DFT results

B20 RuGe (space group P2$_{1}$3), (111) plane strained biaxially by +0.75% / r²SCAN / frequency of the lowest Γ-point optical mode (negative values denote imaginary frequencies): 119.6 1/cm / direction-averaged lattice contribution to the thermal conductivity at room temperature: 8.482 W/m·K / κ$_{L}$ (⊥ c, 300 K): 8.470 W/m·K / c-axis component of the lattice thermal conductivity tensor at room temperature: 8.507 W/m·K / isotopically pure lattice thermal conductivity κ$_{pure}$ at room temperature, averaged over x, y and z: 8.794 W/m·K
tetragonal Ca-Zn-Al compound CaZnAl$_{6}$ (space group P4/mmm) / LAK / density of states N(E) averaged over approximately E$_{F}$ ± 0.2 eV: 0.222 states/eV per atom
monoclinic vanadium tungsten sulfide VW$_{2}$S$_{4}$ (space group C2/m) / PBEsol / volume: 15 A^3/atom
rhombohedral ordered Mg$_{0.4}$Zn$_{0.6}$S$_{0.8}$Te$_{0.2}$ (space group R3m) / PBEsol / polycrystalline shear modulus in the Voigt-Reuss-Hill approximation: 17.28 GPa / E$_{Hill}$: 47.35 GPa / c$_{11}$: 94.41 GPa / c$_{12}$: 45.29 GPa / c$_{13}$: 37.51 GPa / c$_{33}$: 117.8 GPa